LuTaO4 (P-4m2) by MACE-MPA-0+D3(BJ) (machine-learned potential) => lowest ω_opt(Γ) (< 0 if imaginary) -91.99 cm^-1
orthorhombic SiSe2 (Ibam, No. 72), biaxially strained by +1.5% in the (100) plane, cell otherwise fixed by PBE+D3(BJ) => lowest ω_opt(Γ) (< 0 if imaginary) 53.54 cm^-1, direction-averaged optical dielectric constant 5.408, polarization-averaged long-wavelength refractive index 2.326